Calculated properties

solid Hf(C6H10NO)2(NEt2)2 (C6H10NO has SMILES CN=C(C)C=C(C)[O-]), molecular crystal, space group C2/c, 2 formula units per primitive cell, hypothetical packing copied from the Zr analogue | PBE0-D4//rev-vdW-DF2 (remark: the same calculation in rev-vdW-DF2 missed its lab check on differences between like compounds; melting and decomposition are ignored; this method overstates metal-organics' vapor pressures, on average over tenfold) | vapour pressure at 25 °C expressed as log₁₀(p/Pa) -0.5 | vapour pressure at 100 °C expressed as log₁₀(p/Pa) 3.3 | vapour pressure at 150 °C expressed as log₁₀(p/Pa) 5.1 | vapour pressure at 200 °C expressed as log₁₀(p/Pa) 6.5 | sublimation temperature at 1 Torr vapor pressure 345 K
clean Ge(111)-2×2 with adatoms, reaction SiH3Cl(g) → SiH3* + Cl* (dissociative adsorption; SiH3 goes to the Ge rest atom and Cl to the Ge adatom) at an adatom and the nearest rest atom (bare Ge and bare Ge), 1.66 nm² cell | HSE06-D3(BJ)//r2SCAN+rVV10 (remark: r2SCAN+rVV10 missed its lab check on barriers) | surface reaction barrier from the adsorbed reactant, E_act 0.33 eV | transition state energy with respect to the isolated reactants -0.15 eV | backward reaction barrier 1.08 eV | energetic span of the reaction path (largest rise from any state to a later one) 0.33 eV
c-In2O3, substitutional tungsten on the indium site neighboring the indium vacancy, charge +1, spin 1/2, on the In site with 6 O at a mean 2.18 Å and the In site with 6 O at a mean 2.19 Å, about C1 symmetry, nucleus: W with 6 O at 1.78 to 2.15 Å, part of the defect, 5.44 Å from the atom with the most spin | HSE06 hybrid DFT (remark: transition-metal guests' couplings missed their lab check; this charge is never the stable one; the isotropic part lacks core polarization; in a test radical the isotropic part was over 25% off the all-electron value) | dipolar hyperfine constant T(¹⁸³W) (A∥ = A_iso + 2T) 0.02 MHz
a regular Al-O bond near the interface of Al2SiO5 on GaN(0001), 1.4 Å into the amorphous Al2SiO5 from interface 1, the Ga face, (0001), of GaN against Al2SiO5, total charge 0, reaction: Al-O + H2 → Al-H + H-O | r2SCAN+rVV10 (remark: one path at one site in one model; the bonds that change differ from those named; not checked against measurements) | E_IS relative to neutral site + H2(g) 0.48 eV | apparent reaction barrier measured from the isolated neutral site and gaseous H2 3.08 eV | energy of the final state with respect to the neutral site plus free H2 2.52 eV
otherwise H-passivated 4H-SiC (000-1) surface, reaction F* + H* → HF(g) (recombinative desorption) at two neighbouring top atoms (C-F and C-H), computational cell spanning 0.98 nm^2 | rev-vdW-DF2//r2SCAN+rVV10 (remark: not checked against measurements) | energy of reaction including desorption of the gaseous product 2.93 eV | energy change to the adsorbed products, before desorption 2.48 eV | desorption energy of the gaseous byproduct 0.45 eV
hydroxylated α-Al2O3(0001) (15.3 bridging OH/nm²), Ga atom (in Cl5Ga2; bonded to 3 Cl, and to O of the surface) of the adsorbed product of the step O-H* + Ga2Cl6 → O-Ga2Cl5* + HCl, θ = 0.73 nm⁻² | r2SCAN on r2SCAN+rVV10 geometries (remark: the product may have lower forms) | Bader charge on Ga in the ground state 1.70 e | QTAIM charge of Ga in the presence of the core hole, including the hole's charge 2.01 e | increase in the adsorbate's Bader electron population with the core hole (an overestimate of the charge transfer) 0.23
GaP (space group F-43m), In substituting for Ga at the Ga-core 60° perfect dislocation, Burgers vector 1/2⟨110⟩, line along ⟨110⟩, glide plane (111), core structure: glide set, with a 5/7 ring and a single period, one defect per 15.4 Å of line | HSE06 on r2SCAN geometries (remark: the same calculation in r2SCAN missed its lab check in Si) | E_b to the dislocation (q = 0, E_b > 0 attractive) 0.40 eV
shorted capacitor of polar (Pca21) Hf0.5Zr0.5O2 (001) on Ti-ended TiN(111) and under Ta-ended TaN(111), 8 cation planes thick, ordered alloy, rock-salt TiN and rock-salt TaN strained to fit the film, abrupt single-domain model, polarization counted from cubic fluorite, polarized toward the top interface | r2SCAN+rVV10 (remark: the same calculation in HSE06 missed its lab check) | electron barrier height for polarization directed away from the interface 1.02 eV | E_C − E_F at the interface that the polarisation points towards 1.80 eV | hole Schottky barrier height with polarization pointing away from the interface 3.61 eV | hole SBH at the interface on the head side of the polarization vector 2.82 eV
clean (110) surface of molybdenum, C atom (bonded to H and 2 C, and to Mo of the surface; C-C 1.44 to 1.45 Å, C-surface Mo 2.61 Å) of intact adsorbed NiCp2, θ = 0.89 nm⁻² | RPBE ΔSCF on r2SCAN+rVV10 geometries (remark: its lab check passed, but had no case like this; partly dissociated, with a bond stretched by over 18%; at best metastable, as a reacted form is lower) | C 1s core-level binding energy relative to E_F (calibrated against one experimental peak) 284.45 eV
baddeleyite (ZrO2), substitutional carbon on the oxygen site, 3-coordinate O site, mean O–Zr bond length 2.09 Å, spin-only moments 0 μB (charge +4) and 1 μB (charge +3) | DD-r2SCAN (remark: it has rearranged away from the named sites; the host also self-traps holes; such values missed their lab check) | free-to-bound emission linewidth at 0 K (hole capture in charge state +3) 0.60 eV
a-GaZnO (Ga:Zn = 5:1), Ga atom (bonded to 4 O; 2.47 Å from the defect) at an O vacancy holding one H (charge +1; as H on metal; the missing O was bonded to 3 Ga; nearest metals Ga at 1.7 Å, Ga at 2.3 Å, Ga at 2.5 Å, Ga at 2.9 Å and Ga at 3.3 Å) | r2SCAN meta-GGA (remark: such values missed their lab check; a learned potential made the glass) | ⁷¹Ga NMR quadrupolar coupling parameter C_Q 20.7 MHz | asymmetry parameter η of the electric field gradient tensor 0.21
rock-salt ZnO with 4 Be for Zn in 16 formula units, one quasi-random cell, stress-free, space group P1, pseudocubic axes a ≤ b ≤ c | DFT-LDA (remark: not checked against measurements; the rock-salt cell is probably only metastable; the rock-salt cell is far from its ideal form; functionals give different forms of the rock-salt cell) | unit-cell edge length a 4.029 angstrom | lattice constant b 4.165 angstrom | c 4.679 angstrom | V/f.u. 19.62 Å^3 | maximum deviation of the cell angles from 90° 1.3 °
gaseous NiCl2(tmeda)⁻, doublet, rearranged, anion of: dichloro(tetramethylethylenediamine)nickel | ωB97X-D3(BJ) | closest Ni-Cl distance 2.233 angstrom | closest Ni-N distance 2.140 angstrom
H-terminated Si0.5Ge0.5(100)-(2×1) with one H per dimer atom, etch step (*Si)Si(OH)3 + H2O(g) → *SiH + Si(OH)4(g) (H2O breaking the last Si-Si back bond; once the site has reacted with 2 H2O), Si–O = 1.63/1.64/1.64 Å and Si–Si = 2.35 Å at the reacting Si before scission of its 2.35 Å bond, 1.22 nm² supercell | HSE06-D3(BJ)//r2SCAN+rVV10 (remark: its k-points omit Γ, so the gap may be too wide; one random arrangement of the alloy) | calculated initial thin-slab band gap including surface states 2.20 eV | highest occupied orbital energy of the initial slab on the absolute vacuum scale -5.37 eV | E_LUMO − E_vac of the slab before reaction -3.17 eV | calculated HOMO–LUMO gap of the thin slab at the transition state, including surface states 1.95 eV
Al(N(CH3)2)3* + CuI* → Al(N(CH3)2)3I* + Cu* on the Al/Cu-terminated (101) surface of θ-CuAl2 | optB88-vdW//rev-vdW-DF2 (remark: the same calculation in rev-vdW-DF2 missed its lab check; the path may rise further; only an estimate, as no saddle converged) | activation energy E_a (reference: reactants adsorbed separately) 1.10 eV
hexagonal La2O3, substitutional aluminum on the lanthanum site neighboring substitutional fluorine on the oxygen site, charge 0, spin 1/2, on the O site with 6 La at a mean 2.73 Å, about C1 symmetry, nucleus: La with 7 O at 2.33 to 2.74 Å, 3.86 Å from the atom with the most spin | r2SCAN on HSE06 geometries (remark: the cell is far too small for this state) | Voronoi spin population of the atom 0.007 electrons
gaseous MoH2(EtCp)2 | ωB97X-D3(BJ) | net dipole moment 0.99 D
α-cristobalite SiO2(101) surface with 4.9 single silanol groups/nm², reaction Si-O-H* + LaCp3 → Si-O-La(C5H5)2* + CpH (next cycle's ligand exchange; following O-H* + SiCl4 → O-SiCl3* + HCl and then O-SiCl3* + H2O → O-SiCl2(OH)* + HCl and then O-SiCl2(OH)* + H2O → O-SiCl(OH)2* + HCl and then O-SiCl(OH)2* + H2O → O-Si(OH)3* + HCl; the grafted Si is bonded to one O of the surface), computational cell spanning 1.63 nm^2 | RPBE//r2SCAN+rVV10 (remark: not checked against measurements) | binding energy of the reactant to the surface (negative if bound) 0.16 eV | energy of reaction ΔE_r (reactants and products both separated) 0.28 eV | net energy change from isolated reactants to isolated products at the most favorable site examined -0.28 eV | reaction energy from isolated reactants to adsorbed products (before desorption) 0.13 eV | desorption energy of the gaseous byproduct 0.15 eV
gaseous GeCl3(OSiMe3), name: trichloro(trimethylsiloxy)germane | binary-encounter-Bethe (BEB) theory on G0W0 levels//ωB97X-D3(BJ) (remark: not checked against measurements) | electron-impact ionization rate constant (Maxwellian EEDF, T_e = 2 eV) 3.9e-16 m³/s | electron-impact ionization rate constant (Maxwellian EEDF, T_e = 3 eV) 4.1e-15 m³/s | electron-impact ionization rate constant (Maxwellian EEDF, T_e = 5 eV) 3.1e-14 m³/s | electron-impact ionization rate constant (Maxwellian EEDF, T_e = 10 eV) 1.8e-13 m³/s
α-Ga2O3 (R-3c) with F on 2.08% of the O sites (1.3×10²¹ cm⁻³), periodic array of neutral dopants, at the undoped r2SCAN lattice, no spin-orbit coupling | HSE06 on r2SCAN geometries (remark: not checked against measurements) | VBM energy of the doped crystal relative to the pristine VBM, after alignment at the host cores -0.044 eV | spectral weight retained by the valence band edge 95 % | proportion of the VBM wavefunction residing on F 0.1 % | CBM shift upon doping, with host-core alignment -0.224 eV | band-unfolding weight of the CBM state 99 % | F character of the CBM 0.5 %
outward hopping of S atoms at the TiSi(210) surface with Si/Ti termination, axes b < c < a, 1.0 S atoms/nm², from its most stable site 2.15 to 4.3 Å deep to that up to 2.15 Å deep | RPBE on rescaled rev-vdW-DF2 geometries (remark: not checked against measurements; metastable, as a structure with a displaced host atom lies over 1 eV lower; the saddle leads to a state with a displaced host atom; not the effective barrier, as the route passes a lower minimum that would trap the atom) | energy of the saddle point relative to the starting site, without zero-point energy 0.59 eV
tetragonal (P42/nmc) ZrO2 with La on 3.12% of the cation sites, Sc on 3.12% of the cation sites and compensating vacancies on 1.56% of the O sites, stress-free, one quasi-random Zr30LaScO63 cell | r2SCAN+rVV10 (remark: not checked against measurements) | pseudocubic short-axis length 5.102 angstrom | intermediate edge length of the pseudocubic cell 5.105 angstrom | largest pseudocubic lattice parameter 5.197 angstrom
SiH2CH3 adsorbed on Si-terminated Mo3Si(110) precovered with 7.4 CH3 per nm², 1.35 nm² cell | rev-vdW-DF2 (remark: the layer has a lower arrangement that the search missed) | shortest Si–Mo bond length between adsorbate and surface 2.40 angstrom | shortest Si(adsorbate)–Si(surface) bond length 2.57 angstrom | shortest H–Mo bond length between adsorbate and surface 1.76 angstrom | C-H bond length of the adsorbed species 1.10 angstrom | C-Si bond length of the adsorbed species 1.88 angstrom | r_max(Si–H), adsorbate-internal bonds 1.85 angstrom
H impurity at the Σ5 (310)[001] symmetric tilt grain boundary in face-centered cubic Au, one segregated atom for every 0.54 nm² of boundary | RPBE (remark: only its sign in r2SCAN was checked against measurements) | solute-induced change in the work of separation per solute atom in the Rice-Wang model, lowest-energy site on either fracture surface (negative = embrittling) -0.49 eV